We ran PBEsol on TiPbSe [P4/nmm] (on the lattice of TiGeSe) and found that its average DOS within approximately ±0.2 eV of the Fermi level is 0.435 states/eV per atom.
We ran HSE06@PBE on a 2D sheet of ZnI₂ and found that its calculated Eg is 2.9 eV.
We ran r2SCAN+D3(BJ) on tetragonal O [I4/mmm] (P = 4 GPa, initial space group I4/mmm) and found that its a is 2.310 angstrom, its c-axis lattice parameter is 7.064 angstrom and its crystal density is 2.820 g cm⁻³. In experiments on O2 (solid, Pm-3n) at ambient pressure, the density is 1370 kg/m³ (54.36 K, at the triple point).
When hexagonal K₆AsBi [P6̄m2] (-0.5% (101̄0) biaxial strain) is calculated with r2SCAN, the V/N is 41 A^3/atom.